When As on Si's site next to interstitial H in 4H-SiC (space group P63mc) (4H polytype, charge +1, spin 1/2, on the quasi-cubic site of Si, about Cs symmetry, nucleus: Si with 4 C at 1.87 to 1.89 Å, 3.04 Å from the atom with the most spin, mean of 2 alike) is calculated with PBEsol on HSE06 geometries (remark: this charge is never the stable one; the isotropic part lacks core polarization), the isotropic ²⁹Si hyperfine coupling a is -21.6 MHz and the axial ²⁹Si hyperfine coupling b (A∥ = a + 2b) is -2.11 MHz. We ran HSE06 on a Ta interstitial (Ta$_{i}$) in β-silicon nitride (charge +3, spin 1, about S6 symmetry, nucleus: Si with 4 N at 1.72 to 1.75 Å, 4.55 Å from the atom with the most spin, mean of 6 alike) (remark: the isotropic part lacks core polarization) and found that its isotropic ²⁹Si hyperfine coupling a is -0.38 MHz and its axial ²⁹Si hyperfine coupling b (A∥ = a + 2b) is -0.13 MHz. When Zn on Si's site next to interstitial Cu in diamond cubic Si (space group Fd-3m) (charge +1, spin 1, about C3v symmetry, nucleus: Si with 4 Si at 2.35 to 2.38 Å and 1 Cu at 2.55 Å, 2.35 Å from the atom with the most spin, mean of 3 alike) is calculated with HSE06 (remark: the ground state is unsure; probably depends on the cell's size; the isotropic part lacks core polarization), the isotropic ²⁹Si hyperfine coupling a is 5.44 MHz and the axial ²⁹Si hyperfine coupling b (A∥ = a + 2b) is -1.00 MHz. When N on the O site (NO) in disilicon dinitride oxide (space group #36) (charge +1, spin 1, about Cs symmetry, nucleus: Si with 1 O at 1.62 Å and 3 N at 1.71 to 1.74 Å, 4.17 Å from the atom with the most spin, mean of 2 alike) is calculated with r²SCAN on HSE06 geometries (remark: HSE06, which gave the structure, may spread the hole too far; the isotropic part lacks core polarization), the isotropic ²⁹Si hyperfine coupling a is -2.40 MHz and the axial ²⁹Si hyperfine coupling b (A∥ = a + 2b) is -0.37 MHz. When the P–vacancy complex (PSi–VSi) in low quartz (silica) (charge 0, spin 1/2, about C1 symmetry, nucleus: Si with 4 O at 1.60 to 1.62 Å, 3.59 Å from the atom with the most spin) is calculated with DD-PBE0 on HSE06 geometries (remark: the isotropic part lacks core polarization), the isotropic ²⁹Si hyperfine coupling a is -0.17 MHz and the axial ²⁹Si hyperfine coupling b (A∥ = a + 2b) is -0.30 MHz.